{"formula": "SrCaHfO₄", "sg": "P4₁22", "xc": "r2SCAN", "volume [Å³/atom]": 15.6}
{"formula": "As₂TeS₂", "sg": "P2₁/c", "case": "H interstitial", "xc": "the study of a defect (r2SCAN+rVV10, against HSE06's band edges)", "formation energy of the defect with the Fermi level at mid-gap, under growth conditions that favour it [eV]": 1.37}
{"formula": "TmNiBN", "sg": "P4/nmm", "xc": "r2SCAN", "formation energy per atom [eV atom⁻¹]": -1.27}
{"formula": "Ge in −1% strained Si(001) in the presence of I (Δμ = −0.2 eV)", "xc": "Our DFT code (LDA)", "E_surf [J m⁻²]": 0.361, "average surface stress σs [N/m]": -0.0560, "distance to the nearest phase boundary [eV]": 0.94, "segregation energy E_seg [eV]": -0.0302}
{"formula": "GaP (dopant: Mg, doping level: 1.5×10¹³/cm³, strain: +0.6%)", "xc": "VASP (r2SCAN)", "impurity ionization energy [meV]": 44.4, "carrier freezeout temperature (Tfo) [K]": 52.6}
{"formula": "cadmium metaarsenate", "sg": "P3̄1m", "xc": "r2SCAN+rVV10", "calculated density [g/cm3]": 6.03, "energy above the convex hull of competing phases [meV/atom]": -79, "cohesive energy (E_coh) [eV atom⁻¹]": 4.20}
{"formula": "sodium bismuthate(V)", "sg": "C2/m", "case": "(0 0 1) facet", "xc": "HSE06, with the vacuum from r2SCAN+rVV10", "HSE06 ionization potential [eV]": 6.88, "EA (HSE06, most stable surface) [eV]": 4.36}
{"formula": "Ba2VN3", "sg": "Cmce", "xc": "r2SCAN", "formation energy per atom [eV atom⁻¹]": -1.30}
{"formula": "Hf₅Pt₄Sb", "sg": "Pmmn", "case": "without spin polarization", "xc": "r2SCAN+rVV10", "volume [Å³/atom]": 19.5}
{"formula": "BaGa₂SiTe₆", "sg": "C2/c", "xc": "r2SCAN+rVV10", "net magnetic moment μ [μB per atom]": 0.00}
{"formula": "ZnAl₃As₃I₂", "sg": "C222₁", "xc": "r2SCAN+rVV10", "formation energy per atom [eV atom⁻¹]": -0.61}
{"formula": "CaAl₂Si₂", "sg": "P3̄m1", "case": "(011̄1) facet", "xc": "r2SCAN+rVV10", "work function Φ [eV]": 3.71}
{"formula": "CsCl-type YIr", "case": "(1 1 1) facet", "xc": "PBE", "surface energy γ [J m⁻²]": 1.55}
{"formula": "D023 zirconium trialuminide", "sg": "I4/mmm", "case": "(1 1 0) facet", "xc": "r2SCAN", "surface energy γ [J m⁻²]": 1.75}
{"formula": "Ir3S8", "sg": "R-3", "case": "(02-21) surface", "xc": "learned potential, on a structure that it relaxed and DFT didn't", "hydrogen adatom adsorption energy Ead predicted by an ML potential on its own relaxed structure [eV]": -0.97, "sulfur adatom adsorption energy Ead predicted by an ML potential on its own relaxed structure [eV]": -1.17, "E_ads(H) − E_ads(S) (MLIP relaxation and energies) [eV]": 0.19}
{"formula": "Y₂Al₅C₅", "sg": "R3m", "xc": "r2SCAN", "net magnetic moment μ [μB per atom]": 0.00}
{"formula": "ZrTi₂Ga", "sg": "Cmcm", "case": "temperature: 1200", "xc": "PET-OMat", "difference between the highest and lowest coefficients of linear thermal expansion along the lattice axes over 300–1200 K, from molecular dynamics with a universal machine-learning interatomic potential [ppm/K]": 2.2}
{"formula": "PbCuI₃", "sg": "P3̄m1", "xc": "r2SCAN+rVV10", "formation energy per atom [eV atom⁻¹]": -0.48}
{"formula": "thallous oxide", "sg": "R3̄m", "xc": "r2SCAN+rVV10", "net magnetic moment μ [μB per atom]": 0.00}
{"formula": "MgZr", "sg": "P3̄m1", "xc": "r2SCAN", "net magnetic moment μ [μB per atom]": 0.00}
{"formula": "mercury(II) sulfate", "sg": "Pmn2₁", "xc": "HSE06", "calculated minimum direct band gap [eV]": 3.81}
{"formula": "LiTiO₂", "sg": "I4₁/amd", "case": "(0 0 1) facet", "xc": "PBE", "surface energy γ [J m⁻²]": 0.75}
{"formula": "InSbO4", "sg": "Cmmm", "xc": "HSE06", "calculated band gap [eV]": 2.56}
{"formula": "Ca₂PbI₆", "sg": "P3̄1m", "xc": "rev-vdW-DF2", "formation energy per atom [eV atom⁻¹]": -1.32}